Computed values

Task: estimate the HSE06 hybrid DFT result for Li₂B₁₂H₁₂ (space group Fm3̄).
Answer: calculated band gap 6.6 eV

Task: estimate the HSE06 hybrid DFT result for BaLa2O4 (space group Pnma).
Answer: calculated band gap 4.6 eV

Q: What does vdW-DF-cx give for ScSbTe (space group P4/nmm)?
A: The calculated band gap is 0.0 eV.

Q: What does HSE06 hybrid DFT give for Ag₂S₃ (space group Fdd2)?
A: The calculated band gap is 2.2 eV.

Task: estimate the G0W0 with spin-orbit coupling result for YAP (YAlO₃).
Answer: calculated band gap 8.3 eV

Q: What does HSE06 hybrid DFT give for ZrSn₂Se₄ (space group Pbam)?
A: The calculated band gap is 1.0 eV.

Q: What does HSE06 hybrid DFT give for AgCuGa2O4 (space group P-6m2)?
A: The calculated band gap is 1.6 eV.

Task: estimate the r2SCAN meta-GGA result for MnCo₅Ga₄ (space group P4/mmm).
Answer: calculated band gap 0.0 eV

Task: estimate the HSE06 hybrid DFT result for Li₂SiS₃ (space group Cmc2₁).
Answer: calculated band gap 4.1 eV

Task: estimate the r2SCAN meta-GGA result for K₃SbO₄ (space group P2/c).
Answer: calculated band gap 2.7 eV

Task: estimate the HSE06 hybrid DFT result for K₂Cu(C₂O₄)₂·4H₂O (space group P2₁/c).
Answer: calculated band gap 4.2 eV

Task: estimate the HSE06 hybrid DFT result for BaGaSi₅O₂N₇ (space group P1).
Answer: calculated band gap 5.1 eV